Computed values

## amorphous ternary oxide containing gallium and zinc in a mole ratio of 1 to 5, Zn atom (bonded to 4 O; 2.72 Å from the defect) at an O vacancy (charge 0; the missing O was bonded to 1 Ga and 3 Zn; nearest metals Ga at 1.5 Å, Zn at 1.6 Å, Zn at 2.7 Å, Zn at 2.8 Å and Zn at 3.1 Å)
DFT (r2SCAN) results
remark: such values missed their lab check; a learned potential made the glass
⁶⁷Zn quadrupole coupling constant (C_Q): 36.7 MHz
EFG tensor asymmetry: 0.83

## baddeleyite (zirconia), N–Ta complex (N(O)–Ta(Zr)), charge -1, spin 1/2, on the O site with 4 Zr at a mean 2.21 Å, about C1 symmetry, nucleus: Zr with 6 O at 2.07 to 2.32 Å and 1 N at 2.19 Å, 3.26 Å from the atom with the most spin
r²SCAN on HSE06 geometries results
remark: not checked against measurements
⁹¹Zr quadrupole coupling constant C_Q: 27.2 MHz

## zinc-blende-phase AlN alloyed with As on 2.08% of the anion sublattice, stress-free, Al48N47As cell
DFT (r2SCAN) results
remark: not checked against measurements
energy above the wurtzite phase: 45.1 meV per formula unit

## reaction SiH₃Cl* → SiH₂Cl* + H* on Ru/Si-terminated CsCl-type RuSi(110) with 3.1 PF₃ per nm² preadsorbed, 0.97 nm² cell
rev-vdW-DF2 results
Si-H bond length in the transition state (breaking bond): 3.24 Å
imaginary frequency of the transition state (magnitude, rigid slab): 439 cm^-1
net QTAIM charge on the adsorbate in the transition state: -0.21 e
change in forward activation energy on including zero-point energy: -0.07 eV

## diamond(100)-(2×1), with one H on each dimer atom, after adsorbing 1.0 O per nm², 1.01 nm² cell
r²SCAN+rVV10 results
remark: a rebuilt layer, which a real surface needn't reach; this method missed its lab check on level shifts
valence band maximum of the slab's upper half relative to vacuum: -4.65 eV
vacuum-referenced CBM projected on the upper half of the slab: -0.47 eV

## a-HfO₂ functionalized with OH at 6.7 groups/nm², P atom (in C4H10O3P; bonded to 3 O and C) of reacted BuPO3H2 (split into C4H10O3P (on Hf) and H (on O)), coverage 0.42 per nm²
HSE06 ΔSCF on r²SCAN+rVV10 geometries results
remark: not checked against measurements; one small patch, and a learned potential made the glass; other products may be lower
core-level P 2p3/2 binding-energy shift (relative to P bonded to 3 O and C in gaseous BuPO3H2): -1.75 eV

## metal-insulator-metal stack of monoclinic (010) HfO₂ with (001) TiN electrodes, Al on Hf's site (3.3 Å into the monoclinic HfO2(010) from the electrode's outer plane; nearest its centre are Al at 0.0 Å, O at 1.8 Å and O at 1.8 Å) in a stack
PBEsol on r²SCAN geometries results
remark: atoms' shifts narrowly missed their lab check; one small model of the interface; the stack has a lower, rebuilt form
defect-induced initial-state O 1s binding-energy shift for one atom 1.8 Å from the defect center (lower-valued of 2 site types at that distance): -0.41 eV
defect-induced ΔE_B(O 1s) (initial state, one atom 1.8 Å from the defect center, higher of 2 distinct values there): 0.06 eV
defect-induced initial-state O 1s binding-energy shift for one atom 1.9 Å from the defect center (lower-valued of 2 site types at that distance): -0.19 eV
defect-induced ΔE_B(O 1s) (initial state, one atom 1.9 Å from the defect center, higher of 2 distinct values there): -0.06 eV
defect-induced initial-state ΔE_B(O 1s) for one atom at a distance of 2.0 Å from the defect center: -0.07 eV
defect-induced initial-state ΔE_B(O 1s) for one atom at a distance of 3.0 Å from the defect center: -0.62 eV

## wurtzite AlN with Mg on 8.33% of the cation sites and Hf on 8.33% of the cation sites, (0001) film at -1% biaxial strain, one quasi-random Al40Mg4Hf4N48 cell, uniform polarization reversal through the layered hexagonal structure
r²SCAN+rVV10 results
remark: not checked against measurements
polarization switching barrier: 397.1 meV per formula unit
energy offset of the reversed-polarization state from the starting state, without dopant migration: 5.3 meV per formula unit
spontaneous polarization P_s (half the switched charge along c): 129.8 μC/cm2